K2SnSi3O9·H2O [P21/c] by r²SCAN -> electrons' distance to the next band at their edge 1.13 eV, holes' least distance to the next band, among the states near their edge 0.00 eV, hole mass in the lightest direction 3.24 mₑ, hole mass in the heaviest direction 32.13 mₑ, distance from the holes' edge to the other spin's 0.00 eV, holes' distance to the next band at their edge 0.00 eV